Simulation summary

| Crystal | Space group | Functional | Softest optical mode frequency at q = 0 (negative if unstable) [cm-1] |
|---|---|---|---|
| La3YAu4Sn4 | C2/m | PET-OMat-S (machine-learned potential) | -49.63 |
| rhombohedral ordered Mg$_{0.4}$Zn$_{0.6}$S$_{0.2}$Se$_{0.8}$ | R3m | GGA-PBEsol | 34.81 |
| LaNbB4 | P6/mmm | GGA-PBEsol | 151.1 |
| orthorhombic CGdGeRu$_{2}$ | Cmcm | PET-OMat-S (machine-learned potential) | 88.89 |